1. Ga6BiPO14 (space group R3m): SevenNet-0 (machine-learned potential) Hill shear modulus 40.52 GPa, Hill Young's modulus E_H 108.5 GPa, single-crystal elastic constant C11 179.4 GPa, single-crystal elastic constant C12 104.8 GPa, single-crystal elastic constant C13 76.08 GPa, single-crystal elastic constant C33 150.4 GPa
2. Al3Ag (space group Pm-3m): MACE-MPA-0 (machine-learned potential) Hill shear modulus 11.09 GPa, Hill Young's modulus E_H 31.78 GPa, mixing energy relative to Ag and Al in the Fm-3m structure 37.63 meV atom⁻¹, Poisson's ratio from the Hill-averaged bulk and shear moduli 0.432, longitudinal wave speed c_L in a polycrystal 4.454 km s⁻¹, S-wave velocity of the polycrystalline material 1.536 km s⁻¹
3. NaLiGa8 (space group C2/m): PET-OMat-S (machine-learned potential) Hill shear modulus 13.69 GPa, Hill Young's modulus E_H 36.80 GPa, Poisson's ratio from the Hill-averaged bulk and shear moduli 0.344, longitudinal wave speed c_L in a polycrystal 3.443 km s⁻¹, S-wave velocity of the polycrystalline material 1.680 km s⁻¹, elastic Debye temperature θ_D 206.6 K
4. Nb4CN3 (space group Pm-3m): MACE-MPA-0 (machine-learned potential) Hill shear modulus 82.12 GPa, Hill Young's modulus E_H 226.9 GPa, maximum zone-centre vibrational frequency of the computational cell 448.4 1/cm
5. Ba4Al2TaNbO12 (space group I4/mmm): MACE-MPA-0 (machine-learned potential) Hill shear modulus 94.16 GPa, Hill Young's modulus E_H 232.4 GPa, maximum zone-centre vibrational frequency of the computational cell 844.3 1/cm, alloy formation enthalpy from the P4/mmm parent compounds Ba2AlTaO6 and Ba2AlNbO6 0.316 meV atom⁻¹
6. Pb4SnSe4Te (space group R3m): MACE-MPA-0 (machine-learned potential) Hill shear modulus 20.21 GPa, Hill Young's modulus E_H 52.02 GPa, single-crystal elastic constant C11 67.50 GPa, single-crystal elastic constant C12 24.63 GPa, single-crystal elastic constant C13 31.67 GPa, single-crystal elastic constant C33 55.78 GPa
7. Cd2Mg3Hg5S8TeSe (space group Pm): MACE-MPA-0 (machine-learned potential) Hill shear modulus 14.87 GPa, Hill Young's modulus E_H 40.21 GPa, maximum zone-centre vibrational frequency of the computational cell 318.2 1/cm, alloy formation enthalpy from the Pm parent compounds Cd2Hg8S8TeSe and Cd2Mg8S8TeSe 10.87 meV atom⁻¹
8. BaSrZrTiO6 (space group F-43m): DFT (PBE) Hill shear modulus 93.44 GPa, Hill Young's modulus E_H 234.3 GPa, maximum zone-centre vibrational frequency of the computational cell 779.4 1/cm, Poisson's ratio from the Hill-averaged bulk and shear moduli 0.254, longitudinal wave speed c_L in a polycrystal 7.120 km s⁻¹, S-wave velocity of the polycrystalline material 4.090 km s⁻¹
9. SrZrO3 (space group P4/mbm): rigid-ion Morse (force field) Hill shear modulus 98.90 GPa, Hill Young's modulus E_H 246.8 GPa, Poisson's ratio from the Hill-averaged bulk and shear moduli 0.248, longitudinal wave speed c_L in a polycrystal 7.436 km s⁻¹, S-wave velocity of the polycrystalline material 4.306 km s⁻¹, elastic Debye temperature θ_D 588.6 K [experimental value: SrZrO3 (Pnma): Poisson's ratio = 0.25; SrZrO3 (perovskite, Pnma): Young's modulus = 170 GPa]
10. Sn3Si (space group P-4m2): DFT (PBE) Hill shear modulus 25.72 GPa, Hill Young's modulus E_H 64.48 GPa, mixing energy relative to Si and Sn in the Fd-3m structure 111.3 meV atom⁻¹
11. In4Se3S (space group P2_1): PET-MAD-S 1.6 (machine-learned potential) (remark: doubtful: it relaxed to a cell whose proportions differ from the given one's by over 8%) Hill shear modulus 19.57 GPa, Hill Young's modulus E_H 48.16 GPa, maximum zone-centre vibrational frequency of the computational cell 298.5 1/cm, alloy formation enthalpy from the Pnnm parent compounds InS and InSe 4.093 meV atom⁻¹, Poisson's ratio from the Hill-averaged bulk and shear moduli 0.231, longitudinal wave speed c_L in a polycrystal 3.149 km s⁻¹
12. NbRu3Al2 (space group Cmmm): PET-OMat-S (machine-learned potential) Hill shear modulus 104.1 GPa, Hill Young's modulus E_H 268.4 GPa